Simulation summary

Q: What does HSE06 ΔSCF on r2SCAN+rVV10 geometries give for a C atom (in C2H6Si; bonded to 3 H and Si; one of 2 alike) of the adsorbed product of the step O-SiMe2(NMe2)* + H → O-SiMe2* + HNMe2 (earlier: SiMe2(NMe2)2 binds at O-H and loses NMe2 as HNMe2) on low-cristobalite SiO2 (101) facet terminated by single silanols at 4.9/nm² (adsorbed at an areal density of 0.61/nm²) (remark: not checked against measurements; the product may have lower forms)?
A: The C 1s XPS chemical shift vs. C bonded to 3 H and one Si in gas-phase BDMADMS is 0.43 eV.